formula	system	method	remark	log10 of the uptake rate ratio of Mo(110) to Si3N4 at 150 °C	log10 of the uptake rate ratio of Mo(110) to Si3N4 at 250 °C	log10 of the uptake rate ratio of Mo(110) to Si3N4 at 350 °C
bare Mo(110) versus amorphous Si3N4 with surface densities of 4.3 nm⁻² NH2 and 4.3 nm⁻² NH	initial uptake of tricarbonyl(cycloheptatriene)molybdenum after the inhibitor 3-hexyne (100 Pa; a full layer wherever it stays), under 10 Pa of precursor	transition-state theory on r2SCAN+rVV10 (no better than guessing on published processes)	this method missed its lab check on sticking probabilities; first steps on ideal surfaces, not a film's selectivity; one patch of a glass that a learned potential made; the slab has a lower form; this approach missed its lab check on selectivity; uptake on Mo(110) is rough	-11.8	-10.1	-8.9